Calculated properties

| formula | space group | system | functional | remark | ΔHf [eV/atom] | expt. |
|---|---|---|---|---|---|---|
| ZnSn2S3 | P-3m1 | - | r2SCAN | - | -0.43 | - |
| VNaK2O3 | P4_2/mnm | - | PBE+U | - | -1.80 | - |
| NbSSe | P3m1 | - | LDA | doubtful: it includes the strain energy of another functional's geometry | -1.02 | - |
| ZrNbSi4 | C2/m | - | SevenNet-0 (machine-learned potential) | - | -0.58 | - |
| WTa2N3 | P3 | - | MACE-MPA-0 (machine-learned potential) | - | -0.78 | - |
| GaYBN3 | Cmcm | - | LDA | doubtful: it includes the strain energy of another functional's geometry | -0.78 | - |
| MoTaSe4 | P-6m2 | - | PET-OMat-S (machine-learned potential) | doubtful: it includes the strain energy of another functional's geometry | -0.72 | - |
| Mg3P2 (magnesium phosphide) | Pn-3m | - | LDA | - | -0.35 | Mg3P2 (cubic, Ia-3): formation enthalpy = -466 kJ/mol, or -0.966 eV/atom |
| KHClF | Ima2 | - | PBEsol | - | -1.83 | - |
| AuInSb2 | P3m1 | - | PET-OMat-S (machine-learned potential) | - | 0.03 | - |
| InScYN3 | Imm2 | - | PBE | doubtful: it includes the strain energy of another functional's geometry | -1.11 | - |
| In7Sb5As2 | R3m | - | PBEsol | - | -0.09 | - |
| AlGa4BN6 | P3m1 | - | PET-MAD-S 1.6 (machine-learned potential) | - | -0.75 | - |
| MoTaB4 | P-6m2 | - | PBE | - | -0.54 | - |
| MgZn2O3 | Cm | Cm order with 39% unlike pairs | SevenNet-l3i5+D3(BJ) (machine-learned potential) | - | -1.87 | - |
| Co2Mo | Fd-3m | - | PBE | doubtful | 0.03 | - |